{"formula": "Ba6Ni2OS7", "sg": "C2", "xc": "PBEsol", "remark": "doubtful: the cell and its end members may not have kept one structure", "E_mix (ref. Ba3NiO4 and Ba3NiS4, both R-3c) [meV/atom]": 32.89}
{"formula": "Ba6Ni2S3O5", "sg": "C2", "xc": "SCAN+rVV10", "remark": "doubtful: it includes the strain energy of another functional's geometry", "E_mix (ref. Ba3NiO4 and Ba3NiS4, both R-3c) [meV/atom]": 88.30}